First-principles data

With r2SCAN+rVV10 with HSE06 band edges, we obtain for MoSi$_{2}$(001) [I4/mmm] deposited on Cu$_{2}$ZnSnSe$_{4}$(100) [I$\bar{4}$] (remark: this method failed a lab check: a barrier's change between two metals on one substrate) a φ$_{Bn}$ of 0.15 eV and a φ$_{Bp}$ of 0.61 eV.

With r2SCAN+rVV10, we obtain for Pt(111) in contact with KBr(110) a vertical distance across the interface of 2.75 angstrom.